DFT results

Li$_{2}$MnO$_{2}$ [I4/mmm, #139]; DFT-r2SCAN; calculated band gap E$_{g}$: 2.9 eV